First-principles data

amorphous SiO$_{2}$ surface bearing 4.1 OH groups per nm², inhibitor layer of butanethiol (bound by BuSH + OH* → C4H9S* + H2O), 1.45 nm² periodic slab, molecular surface concentration 0.7 nm⁻²
functional: r2SCAN+rVV10
remark: one patch of a glass that a learned potential made; the slab has a lower form; this layer may not form
mean surface-adsorbate S-Si bond length: 2.10 Å
average Bader partial charge of the largest surface-bound fragment of a molecule: -0.68 e
Δμ per cell vs. the uninhibited surface (positive for positive end outward): -0.14 e Å

silicon (100) surface, 2×1 dimer reconstruction, with one chlorine atom on each dimer atom, inhibitor layer of butanethiol (bound by BuSH + Cl* → C4H9S* + HCl), 1.18 nm² periodic slab, molecular surface concentration 0.8 nm⁻²
functional: r2SCAN+rVV10
remark: this layer may not form
mean surface-adsorbate S-Si bond length: 2.11 Å
average Bader partial charge of the largest surface-bound fragment of a molecule: -0.62 e
Δμ per cell vs. the uninhibited surface (positive for positive end outward): 0.31 e Å